Within PBEsol, Fe5Sn (space group P-3m1) (-4.5% biaxial strain in the (0001) plane, other dimensions held) (remark: doubtful) is found to have an energy relative to the unstrained cell of 82.82 meV/atom.

rutile RuO$_2$ (-2% biaxial strain parallel to (001)) was studied in MACE-MPA-0 (machine-learned potential), where its energy relative to the unstrained cell equals 6.639 meV/atom and its mean in-plane stress, positive in tension equals -5.108 GPa.

A two-dimensional (2D) nanosheet of ZrSe$_3$ (biaxial in-plane strain ε = +4.8%) was studied in PET-OMat-S (machine-learned potential), where its energy relative to the unstrained cell equals 33.30 meV/atom and its mean in-plane stress, positive in tension equals 3.875 N/m.

Within PBEsol, RuIn$_3$ (space group P4$_2$/mnm, #136) (uniaxial strain ∥ [100]: -2.4%, transverse dimensions constant) is found to have an energy relative to the unstrained cell of 7.184 meV/atom and a uniaxial stress, positive in tension of -4.343 GPa.

Within PET-OMat-S (machine-learned potential), tetragonal zircon BiVO$_4$ (space group I4$_1$/amd, #141) (-1.2% biaxial strain parallel to (001)) is found to have an energy relative to the unstrained cell of 2.487 meV/atom and a mean in-plane stress, positive in tension of -2.294 GPa.

Within rev-vdW-DF2, Hf$_2$Sn$_3$S$_2$Se$_8$ (space group P3m1, #156) (+1.5% biaxial strain parallel to (0001)) is found to have an energy relative to the unstrained cell of 4.261 meV/atom and a mean in-plane stress, positive in tension of 1.806 GPa.

Within MACE-MPA-0 (machine-learned potential), Zr2Ir3CuSi4 (space group P-4m2) (+1% biaxial strain in the (001) plane) is found to have an energy relative to the unstrained cell of 0.627 meV/atom and a mean in-plane stress, positive in tension of 0.692 GPa.

Ir$_2$Rh$_4$Al$_3$Ga$_3$ (space group Pmmm, #47) (+2.4% [100] uniaxial strain) was studied in PBEsol, where its energy relative to the unstrained cell equals 2.978 meV/atom and its uniaxial stress, positive in tension equals 2.330 GPa.

Within rev-vdW-DF2, Sn2PtS3Se3 (space group P3m1) (+1% uniaxial strain along [1-100], other dimensions held) is found to have an energy relative to the unstrained cell of 0.848 meV/atom and a uniaxial stress, positive in tension of 1.258 GPa.

Within LDA, MnTe (space group F$\bar{4}$3m, #216) (-1.5% biaxial strain parallel to (111)) is found to have an energy relative to the unstrained cell of 2.303 meV/atom and a mean in-plane stress, positive in tension of -0.772 GPa.

CrRu2Rh6 (space group C2/m) (-1.2% biaxial strain in the (001) plane) was studied in SevenNet-0 (machine-learned potential), where its energy relative to the unstrained cell equals 4.556 meV/atom and its mean in-plane stress, positive in tension equals -4.456 GPa.

Within PBEsol, Ta$_3$NbFe$_4$Co$_4$Ga$_4$ (space group P$\bar{4}$3m, #215) (-3% biaxial strain parallel to (111)) (remark: doubtful) is found to have an energy relative to the unstrained cell of 33.13 meV/atom.

Within rigid-ion Morse (force field), MgSiO$_3$ post-perovskite (space group Cmcm, #63) (-2% biaxial strain parallel to (001)) is found to have an energy relative to the unstrained cell of 9.163 meV/atom and a mean in-plane stress, positive in tension of -8.830 GPa.

Within PBEsol, cubic K$_2$SnCl$_6$ (-0.75% [110] uniaxial strain) is found to have an energy relative to the unstrained cell of 0.199 meV/atom and a uniaxial stress, positive in tension of -0.167 GPa.

Within PET-OMAD-S (machine-learned potential), InGaP2 (space group P3m1) (-3% biaxial strain in the (0001) plane) is found to have an energy relative to the unstrained cell of 19.99 meV/atom and a mean in-plane stress, positive in tension of -4.868 GPa.

Within EAM (force field), Ti$_4$TaAl$_5$ (space group P4/mmm, #123) (+1.6% (001) biaxial strain, out-of-plane dimension fixed) (remark: doubtful: it relaxed to a cell whose proportions differ from the given one's by over 8%) is found to have an energy relative to the unstrained cell of 4.849 meV/atom and a mean in-plane stress, positive in tension of 2.602 GPa.